DFT results

At the r2SCAN level, CaYMgSi2 (Pnma) shows an average volume per atom of 22.5 A^3/atom.
According to r²SCAN+rVV10, AgAlSnSe4 (I-4) has an average volume per atom of 26.7 A^3/atom.
At the HSE06 level, the lead gadolinium sulfide PbGd2S4 (I-42d) shows an average volume per atom of 22.3 A^3/atom.
At the r2SCAN level, Al2Ti6N9H2 (P-3m1) shows an average volume per atom of 9.5 A^3/atom.